Formula & Case & Method & Remark & Result \\
\hline
amorphous SiO$_{2}$ surface at a coverage of 4.1 OH per nm² & Ta atom (in C10H31N5Ta; bonded to 5 N, and to O of the surface) of reacted Ta(NMe2)5 (turned into C10H31N5Ta (with H from the slab, on O)), adsorbed at a surface density of 0.69 × 10¹⁴ per cm² & r2SCAN+rVV10 & one small patch, and a learned potential made the glass; the surface is metastable, as it has a lower form; other products may be lower & shortest bond length Ta-N 2.00 Å; longest bond length Ta-N 2.47 Å; bond length Ta-O (to the surface) 2.03 Å; height above the adsorbate-free surface's top heavy atom 1.3 Å \\
substitutional nitrogen impurity (N_O) in an amorphous oxide of In and Zn in the atomic ratio 5:1 & charge +1, as N bonded to an O, with O bonded to In at 2.15 Å, In at 2.32 Å, and N bonded to In at 2.13 Å, In at 2.13 Å, In at 2.21 Å & DFT-r2SCAN & a learned potential made the glass & O-N bond length 1.477 Å; highest harmonic wavenumber of the defect's atoms, with the host held 849 cm-1; Bader charge of that O -0.87 e; Bader charge of that N -0.87 e \\
an O vacancy near the interface of SiO2 on the polar faces of GaN & 6.1 Å into the amorphous SiO2 from interface 1, the Ga face, (0001), of GaN against SiO2, total charge 0, reaction: Si-Si + H2O → Si-OH + H-Si & r2SCAN + transition-state theory with a kT/h prefactor & one path at one site in one model; may include a change elsewhere in the stack; not checked against measurements & log10 of the zero-point-corrected forward rate per second (at 125 °C) 1.4; log10 of the zero-point-corrected forward rate per second (at 400 °C) 6.3; log10 of the zero-point-corrected reverse rate per second (at 125 °C) -32.5; log10 of the zero-point-corrected reverse rate per second (at 400 °C) -13.7 \\
H-covered Si(110) & reaction GeH2(g) + H* → GeH3* (insertion in a surface bond) at a surface Si atom, 1.25 nm² cell & transition-state theory on HSE06-D3(BJ)//r2SCAN+rVV10 & not checked against measurements & log10 of the rate constant of crossing the barrier in s⁻¹ (from the adsorbed state, 400 °C) 11.4; log10 of the rate constant of crossing the barrier in s⁻¹ (from the adsorbed state, 600 °C) 11.7; log10 of the rate constant of crossing the barrier in s⁻¹ (from the adsorbed state, 800 °C) 11.9; log10 of the rate constant of crossing the barrier in s⁻¹ (from the adsorbed state, 1000 °C) 12.1 \\